We ran r²SCAN on a tungsten atom occupying a hafnium lattice site in monoclinic hafnium oxide [P2₁/c, monoclinic] (lowest formation energy configuration for each q) (remark: not checked against measurements) and found that its (+/0) CTL above the VBM is 2.80 eV, its rate of change with pressure of ET − EV for the (+1/0) level is 14 meV/GPa and its pressure coefficient of EC − ε(+1/0) is -8 meV/GPa.